- OH-terminated α-Al2O3(0001) with a bridging-OH coverage of 15.3 per nm², reaction O-H* + O-AlMe(OiPr)* → (O)2Al(OiPr)* + CH4 (later ligand exchange; following O-H* + AlMe2(OiPr) → O-AlMe(OiPr)* + CH4; the grafted Al is bonded to one O and one OH of the surface), surface cell area 1.37 nm²: RPBE//r2SCAN+rVV10 (remark: r2SCAN+rVV10 missed its lab check on barriers) activation energy 1.02 eV, ΔE‡_rev (adsorbed products) 1.97 eV
- bare Ru(0001) surface, RuO4 adsorbed on a full inhibitor layer of 1,3-dimethylimidazol-2-ylidene (bound by IMe → C5H7N2* + ½ H2; 3.8 per nm²), less one molecule per cell,, 10 Pa gas pressure, 1.57 nm² cell: transition-state theory on optB88-vdW//r2SCAN+rVV10 (remark: not checked against measurements; with estimated vibrations) log10 θ_mol,eq (fractional, non-reactive) at 250 °C 0.0